{"compound": "orthorhombic BaSrHf2O6", "space_group": "Imm2, orthorhombic", "system": "shear strain of +1.12% between the [100] and [010] directions", "method": "r2SCAN", "electron effective mass [mₑ]": 0.59}
{"compound": "monoclinic Ta3NbO10", "space_group": "Pm, monoclinic", "system": "external pressure of 15 GPa", "method": "PBEsol", "electron effective mass [mₑ]": 0.52}
{"compound": "BeZn2S2Te", "space_group": "Imm2", "method": "r2SCAN+D3(BJ)", "electron effective mass [mₑ]": 0.24}
{"compound": "rhombohedral MgZnSiGeO6", "space_group": "R3, rhombohedral", "system": "uniaxial strain ∥ [0001]: +0.5%", "method": "RPBE", "electron effective mass [mₑ]": 0.32}